Computed values

ordered Cs0.5Rb0.5BaI3 (Pmn2_1, no. 31) | LDA (remark: doubtful: it includes the strain energy of another functional's geometry) | ΔE_mix vs. Pnma CsBaI3 and Pnma RbBaI3: 0.540 meV per atom
ordered Cs0.75Rb0.25BaI3 (Pm, no. 6) | LDA (remark: doubtful: it includes the strain energy of another functional's geometry) | ΔE_mix vs. Pnma CsBaI3 and Pnma RbBaI3: 0.383 meV per atom